First-principles data

SiH3(NEt2) adsorbed on TiN(111), with a full layer of NH in the places of the next N (coverage 1.08 per nm², intact) was studied in r2SCAN+rVV10 (remark: an idealized termination), where its slab deformation energy equals 0.01 eV, its adsorbate preparation energy equals 0.02 eV, its ΔE_int of the deformed adsorbate and slab equals -0.61 eV and its ΔE_c,nl on adsorption (nonlocal dispersion term) equals -0.43 eV.
Within r2SCAN+rVV10, BuPO3H2 adsorbed on Si(100)-(2×1), with one H on each dimer atom (coverage 0.42 per nm², intact) is found to have a slab deformation energy of 0.04 eV, an adsorbate preparation energy of 0.02 eV, a ΔE_int of the deformed adsorbate and slab of -0.73 eV and a ΔE_c,nl on adsorption (nonlocal dispersion term) of -0.39 eV.
Within r2SCAN+rVV10, adsorbed NH on a fluorinated α-Al₂O₃ (0001) surface carrying 15.3 bridging F atoms per nm² (coverage 0.73 per nm², intact) (remark: at best metastable, as a reacted form is lower in r2SCAN+rVV10) is found to have a slab deformation energy of 0.00 eV, an adsorbate preparation energy of 0.00 eV, a ΔE_int of the deformed adsorbate and slab of -0.11 eV, a ΔE_c,nl on adsorption (nonlocal dispersion term) of -0.07 eV, a ΔZPE of adsorption of 0.03 eV and an ω_max of the adsorbate (harmonic) of 3264 1/cm.
CHF₃ on unpassivated amorphous InGaZnO₄ (coverage 0.86 per nm², intact) was studied in r2SCAN+rVV10 (remark: one small patch, and a learned potential made the glass), where its slab deformation energy equals 0.03 eV, its adsorbate preparation energy equals 0.06 eV, its ΔE_int of the deformed adsorbate and slab equals -0.84 eV, its ΔE_c,nl on adsorption (nonlocal dispersion term) equals -0.20 eV, its ΔZPE of adsorption equals 0.02 eV and its ω_max of the adsorbate (harmonic) equals 3116 1/cm.
HfCp2Me2 adsorbed on α-cristobalite SiO2(101) with 2.4 OSiMe3 and 2.4 OH per nm² (coverage 0.61 per nm², intact) was studied in r2SCAN+rVV10 (remark: one of several forms of this termination), where its slab deformation energy equals 0.01 eV, its adsorbate preparation energy equals 0.00 eV, its ΔE_int of the deformed adsorbate and slab equals -0.55 eV and its ΔE_c,nl on adsorption (nonlocal dispersion term) equals -0.39 eV.
NH₃/H(1 ML, fcc)/Co(0001) (coverage 1.19 per nm², intact) was studied in r2SCAN+rVV10, where its slab deformation energy equals 0.39 eV, its adsorbate preparation energy equals 0.01 eV, its ΔE_int of the deformed adsorbate and slab equals -0.62 eV, its ΔE_c,nl on adsorption (nonlocal dispersion term) equals -0.15 eV, its ΔZPE of adsorption equals 0.09 eV and its ω_max of the adsorbate (harmonic) equals 3577 1/cm.
SiMe3(NHSiMe3) adsorbed on 4H-SiC(0001), with one OH on each top Si atom (coverage 0.56 per nm², intact) was studied in r2SCAN+rVV10 (remark: an idealized termination), where its slab deformation energy equals 0.01 eV, its adsorbate preparation energy equals 0.06 eV, its ΔE_int of the deformed adsorbate and slab equals -0.64 eV and its ΔE_c,nl on adsorption (nonlocal dispersion term) equals -0.45 eV.
WOCl4 adsorbed on bare NiAl(110) (coverage 1.08 per nm², intact) was studied in r2SCAN+rVV10 (remark: partly dissociated, with a bond stretched by over 18%), where its slab deformation energy equals 0.31 eV, its adsorbate preparation energy equals 3.12 eV, its ΔE_int of the deformed adsorbate and slab equals -5.93 eV, its ΔE_c,nl on adsorption (nonlocal dispersion term) equals -0.63 eV, its ΔZPE of adsorption equals 0.00 eV and its ω_max of the adsorbate (harmonic) equals 830 1/cm.
Within r2SCAN+rVV10, Ru(EtCp)2 adsorbed on fluorinated monoclinic ZrO2(-111), with 18.0 F per nm² (coverage 0.75 per nm², intact) (remark: the surface is metastable, as it has a lower form) is found to have a slab deformation energy of 0.06 eV, an adsorbate preparation energy of 0.01 eV, a ΔE_int of the deformed adsorbate and slab of -0.84 eV and a ΔE_c,nl on adsorption (nonlocal dispersion term) of -0.54 eV.
Within r2SCAN+rVV10, Ta(NtBu)(NEt2)3 adsorbed on bare Ir(111) (coverage 0.63 per nm², intact) is found to have a slab deformation energy of 0.83 eV, an adsorbate preparation energy of 5.52 eV, a ΔE_int of the deformed adsorbate and slab of -9.60 eV and a ΔE_c,nl on adsorption (nonlocal dispersion term) of -2.22 eV.
HF on clean RuAl(110) (coverage 1.00 per nm², intact) was studied in r2SCAN+rVV10 (remark: at best metastable, as a reacted form is lower in r2SCAN+rVV10), where its slab deformation energy equals 0.01 eV, its adsorbate preparation energy equals 0.02 eV, its ΔE_int of the deformed adsorbate and slab equals -0.38 eV, its ΔE_c,nl on adsorption (nonlocal dispersion term) equals -0.08 eV, its ΔZPE of adsorption equals 0.03 eV and its ω_max of the adsorbate (harmonic) equals 3482 1/cm.
RuCp2 adsorbed on bare MgO(100) (coverage 0.71 per nm², intact) was studied in r2SCAN+rVV10, where its slab deformation energy equals 0.00 eV, its adsorbate preparation energy equals 0.01 eV, its ΔE_int of the deformed adsorbate and slab equals -0.59 eV and its ΔE_c,nl on adsorption (nonlocal dispersion term) equals -0.36 eV.
Within r2SCAN+rVV10, benzene adsorbed on bare Ru(0001) (coverage 0.99 per nm², intact) is found to have a slab deformation energy of 0.17 eV, an adsorbate preparation energy of 1.01 eV, a ΔE_int of the deformed adsorbate and slab of -3.95 eV and a ΔE_c,nl on adsorption (nonlocal dispersion term) of -0.75 eV.
MeSH adsorbed on hydroxylated monoclinic HfO2(-111), with 2.3 terminal OH and 2.3 bridging OH per nm² (coverage 0.76 per nm², intact) was studied in r2SCAN+rVV10, where its slab deformation energy equals 0.17 eV, its adsorbate preparation energy equals 0.02 eV, its ΔE_int of the deformed adsorbate and slab equals -1.24 eV, its ΔE_c,nl on adsorption (nonlocal dispersion term) equals -0.28 eV, its ΔZPE of adsorption equals 0.05 eV and its ω_max of the adsorbate (harmonic) equals 3165 1/cm.
hexafluorobutadiene adsorbed on Si0.5Ge0.5(100)-(2×1), with one H on each dimer atom (coverage 0.82 per nm², intact) was studied in r2SCAN+rVV10 (remark: one random arrangement of the alloy; at best metastable, as a reacted form is lower in r2SCAN+rVV10), where its slab deformation energy equals 0.01 eV, its adsorbate preparation energy equals 0.00 eV, its ΔE_int of the deformed adsorbate and slab equals -0.35 eV and its ΔE_c,nl on adsorption (nonlocal dispersion term) equals -0.26 eV.
Within r2SCAN+rVV10, N₂H₄ on clean anatase TiO₂(101) (coverage 0.86 per nm², intact) is found to have a slab deformation energy of 0.23 eV, an adsorbate preparation energy of 0.13 eV, a ΔE_int of the deformed adsorbate and slab of -1.82 eV, a ΔE_c,nl on adsorption (nonlocal dispersion term) of -0.21 eV, a ΔZPE of adsorption of 0.10 eV and an ω_max of the adsorbate (harmonic) of 3516 1/cm.
Within r2SCAN+rVV10, NO on the (0001) face of hydroxylated hexagonal La₂O₃ with 10.0 OH/nm² (coverage 0.83 per nm², intact) (remark: one of several forms of this termination; the surface is metastable, as it has a lower form) is found to have a slab deformation energy of 0.05 eV, an adsorbate preparation energy of 0.00 eV, a ΔE_int of the deformed adsorbate and slab of -0.47 eV, a ΔE_c,nl on adsorption (nonlocal dispersion term) of -0.14 eV, a ΔZPE of adsorption of 0.03 eV and an ω_max of the adsorbate (harmonic) of 1857 1/cm.
Within r2SCAN+rVV10, CF₂ on hydroxylated wurtzite ZnO (10-10) with 3.0 on-top OH, 3.0 bridging OH and 3.0 co-adsorbed H₂O molecules per nm² (coverage 0.75 per nm², intact) (remark: at best metastable, as a reacted form is lower in r2SCAN+rVV10; a bond of the surface opens) is found to have a slab deformation energy of 2.09 eV, an adsorbate preparation energy of 0.43 eV, a ΔE_int of the deformed adsorbate and slab of -4.50 eV, a ΔE_c,nl on adsorption (nonlocal dispersion term) of -0.23 eV, a ΔZPE of adsorption of 0.10 eV and an ω_max of the adsorbate (harmonic) of 1129 1/cm.
W(NtBu)2(NMe2)2 adsorbed on a free sheet of graphene (coverage 0.77 per nm², intact) was studied in r2SCAN+rVV10, where its slab deformation energy equals 0.00 eV, its adsorbate preparation energy equals 0.02 eV, its ΔE_int of the deformed adsorbate and slab equals -0.80 eV and its ΔE_c,nl on adsorption (nonlocal dispersion term) equals -0.62 eV.
Within r2SCAN+rVV10, GaMe3 adsorbed on Ge(100)-(2×1), with one OH and one H on each dimer, and every OH on the same side of the row (coverage 0.78 per nm², intact) (remark: at best metastable, as a reacted form is lower in r2SCAN+rVV10) is found to have a slab deformation energy of 0.09 eV, an adsorbate preparation energy of 0.18 eV, a ΔE_int of the deformed adsorbate and slab of -1.34 eV and a ΔE_c,nl on adsorption (nonlocal dispersion term) of -0.34 eV.
pyridine adsorbed on β-Si3N4(0001) with 6.0 OH and 6.0 NH per nm² (coverage 0.67 per nm², intact) was studied in r2SCAN+rVV10 (remark: the surface is metastable, as it has a lower form), where its slab deformation energy equals 0.28 eV, its adsorbate preparation energy equals 0.01 eV, its ΔE_int of the deformed adsorbate and slab equals -1.08 eV and its ΔE_c,nl on adsorption (nonlocal dispersion term) equals -0.25 eV.
SbH₃ on clean Cu(111) (coverage 1.14 per nm², intact) was studied in r2SCAN+rVV10 (remark: at best metastable, as a reacted form is lower in r2SCAN+rVV10), where its slab deformation energy equals 0.01 eV, its adsorbate preparation energy equals 0.04 eV, its ΔE_int of the deformed adsorbate and slab equals -0.92 eV, its ΔE_c,nl on adsorption (nonlocal dispersion term) equals -0.27 eV, its ΔZPE of adsorption equals 0.04 eV and its ω_max of the adsorbate (harmonic) equals 1952 1/cm.
Within r2SCAN+rVV10, BuPO3H2 adsorbed on bare W(110) (coverage 0.67 per nm², intact) (remark: at best metastable, as a reacted form is lower in r2SCAN+rVV10) is found to have a slab deformation energy of 0.13 eV, an adsorbate preparation energy of 0.43 eV, a ΔE_int of the deformed adsorbate and slab of -2.55 eV and a ΔE_c,nl on adsorption (nonlocal dispersion term) of -0.65 eV.
Within r2SCAN+rVV10, H₂ on a free-standing MoS₂ monolayer (coverage 0.72 per nm², intact) is found to have a slab deformation energy of 0.00 eV, an adsorbate preparation energy of 0.00 eV, a ΔE_int of the deformed adsorbate and slab of -0.03 eV, a ΔE_c,nl on adsorption (nonlocal dispersion term) of -0.03 eV, a ΔZPE of adsorption of 0.01 eV and an ω_max of the adsorbate (harmonic) of 4411 1/cm.